First-principles data

* hydroxylated monoclinic HfO2(-111), with 2.3 terminal OH and 2.3 bridging OH per nm², surface Hf atom (bonded to 6 O, and to O of the adsorbate; 1.6 Å below the adsorbate-free surface's top heavy atom) beside the adsorbed product of the step Ru(dmbd)(CO)3 → Ru(dmbd)(CO)2* + CO (dmbd = 2,3-dimethylbutadiene), coverage 0.76 per nm²: r2SCAN on r2SCAN+rVV10 geometries (remark: the product may have lower forms) ground-state Bader charge of Hf 2.68 e, Bader charge of Hf with the core hole (hole charge included) 2.81 e
* zircon-type hafnium(IV) silicate, F substituting for O neighboring P substituting for Si, charge 0, atom: Hf with 7 O at 2.10 to 2.26 Å and 1 F at 2.20 Å, 2.2 Å from the defect: DFT (r2SCAN) ground-state Bader charge of Hf 2.77 e, change in Hf Bader charge relative to the perfect crystal 0.03 e
* IrSi (space group Pnma), Hf migration by the vacancy mechanism, on Ir's site, paired with a vacancy of Ir, axes b < a < c: DFT (r2SCAN) QTAIM (Bader) net atomic charge of Hf at the saddle point 1.82 e, local magnetic moment on Hf in the transition state 0 μB, defect relaxation volume in the saddle-point configuration 12.5 Å³, nearest hafnium-silicon distance at the transition state 2.65 angstrom, nearest hafnium-iridium distance at the transition state 2.72 angstrom
* bare Pd(111) slab, Hf atom (bonded to 4 N, and to 2 Pd of the surface) of intact adsorbed Hf(NMe2)4, coverage 0.95 per nm²: r2SCAN on r2SCAN+rVV10 geometries ground-state Bader charge of Hf 2.28 e, Bader charge of Hf with the core hole (hole charge included) 2.17 e, Bader electrons gained by the adsorbate upon core-hole creation (overestimates the charge transfer) 0.89
* interstitial metal atom, Hf, in a-SiN:H with hydrogen concentration of 20 at.%, charge +3, mean over cells' lowest sites: DFT (r2SCAN) (remark: the glass is a bond-switching model; the guest binds to a flaw of the glass in some cells) Bader charge on the Hf atom 2.17 e, M_tot 1 μB
* wurtzite aluminium nitride (space group No. 186), B substituting for Al neighboring Hf substituting for Al, charge +1, atom: Hf with 5 N at 2.02 to 2.87 Å, part of the defect: DFT (r2SCAN) ground-state Bader charge of Hf 2.24 e
* TiN(111) covered by 2/3 ML O + 1/3 ML OH, both on the N sites that continue the bulk lattice, Hf atom (in C8H27HfN4; bonded to 4 N, and to O of the surface) of reacted Hf(NMe2)4 (turned into C8H27HfN4 (with H3 from the slab, on O)), coverage 0.62 per nm²: r2SCAN on r2SCAN+rVV10 geometries (remark: an idealized termination; other products may be lower) ground-state Bader charge of Hf 2.46 e, Bader charge of Hf with the core hole (hole charge included) 2.21 e, Bader electrons gained by the adsorbate upon core-hole creation (overestimates the charge transfer) 1.04
* OH/H-terminated GaN(10-10) (one OH on each top-layer Ga, one H on each top-layer N), Hf atom (in C8H25HfN4; bonded to 4 N, and to 2 O of the surface) of reacted Hf(NMe2)4 (split into C6H18HfN3 (on O) and C2H7N (with H from the slab, with no bond to the surface)), coverage 1.01 per nm²: r2SCAN on r2SCAN+rVV10 geometries (remark: other products may be lower) ground-state Bader charge of Hf 2.48 e, Bader charge of Hf with the core hole (hole charge included) 2.51 e, Bader electrons gained by the adsorbate upon core-hole creation (overestimates the charge transfer) 0.26
* bare Si0.5Ge0.5(100) slab with surface dimers buckled in a p(2 × 2) pattern, Hf atom (in C9H17HfN2; bonded to 2 N and 5 C, and to Ge of the surface) of reacted HfCp(NMe2)3 (split into C9H17HfN2 (on Ge) and C2H6N (on Si)), coverage 0.82 per nm²: r2SCAN on r2SCAN+rVV10 geometries (remark: one random arrangement of the alloy; other products may be lower) ground-state Bader charge of Hf 2.10 e, Bader charge of Hf with the core hole (hole charge included) 1.92 e, Bader electrons gained by the adsorbate upon core-hole creation (overestimates the charge transfer) 0.46
* added Hf atom in a-Ta75Si25, relaxed from the largest voids, mean over sites: DFT (r2SCAN) (remark: a learned potential made the glass) electrons lost by Hf at the lowest-barrier hop's transition state (Bader analysis) 0.86 e, V_B(Hf) at the TS of the lowest-E_a hop 14.9 Å³, atomic magnetic moment of Hf at the saddle of the minimum-barrier hop 0 μB, NN distance of Hf (saddle point, lowest-barrier hop) 2.55 angstrom
* tantalum disilicide (TaSi2) (space group No. 180), Hf diffusing by the vacancy mechanism, on Ta's site, paired with a vacancy of Ta: DFT (r2SCAN) QTAIM (Bader) net atomic charge of Hf at the saddle point 1.34 e, local magnetic moment on Hf in the transition state 0 μB, defect relaxation volume in the saddle-point configuration 8.4 Å³, nearest hafnium-silicon distance at the transition state 2.62 angstrom, nearest hafnium-tantalum distance at the transition state 3.25 angstrom
* Hf_Ti substitutional defect in amorphous Ti38B25N37, mean over sites: DFT (r2SCAN) (remark: a learned potential made the glass) Bader charge on the Hf atom 1.98 e, V_Bader(Hf) 11.8 Å³, magnetic moment of the hafnium atom, m(Hf) 0 μB, nearest-neighbor distance of Hf 2.08 angstrom
* TiN(111)/orthorhombic Hf0.5Zr0.5O2/TiN(111) stack, Hf atom (bonded to 5 O at 2.05 to 2.42 Å and 1 Ti at 3.03 Å; 3.8 Å from the defect's centre; 2.7 Å into the orthorhombic Hf0.5Zr0.5O2 from the electrode's outer plane that the polarization points away from) at F on O's site (1.4 Å outside the electrode's outer plane that the polarization points away from) in a stack: DFT (r2SCAN) (remark: one small model of the interface; atoms move off their sites; the stack's own moments are left out) ground-state Bader charge of Hf 1.83 e, electron gain on the core-hole atom in bands within about 1 eV of the Fermi level 0.68
* gold dialuminide (AuAl2) (space group No. 225), Hf diffusing by the vacancy mechanism, on Al's site, paired with a vacancy of Al: DFT (r2SCAN) net atomic charge of Hf from Bader analysis, lowest-energy state 1.73 e, local magnetic moment on Hf in the most stable configuration 0 μB, defect relaxation volume in the ground state 4.1 Å³, minimum Hf-Au distance in the ground state 2.64 angstrom, minimum Hf-Al distance in the ground state 3.02 angstrom